ordered W0.5Mo0.5Se1.25Te0.75 in P3m1, neutral interstitial Cu (Cu_{i}), 36-atom cell, μ_i = μ_i(pure element) / rev-vdW-DF2 / defect formation energy: 1.72 eV
TiZnO2Cl2, substitutional Br on the Cl site (Br_{Cl}) (next to 2 Ti) in a sheet, 1 of 8 replaced / PBE (remark: doubtful) / electron affinity (EA): 5.24 eV
InAlSb2 in R3m, (11-20) surface, 11.1 Å film / PBEsol / ionization potential: 4.61 eV
ordered Sc0.5Al0.5N in P4/mmm, (110) surface plane, 4.3 Å thin film / HSEsol / calculated E_g: 2.11 eV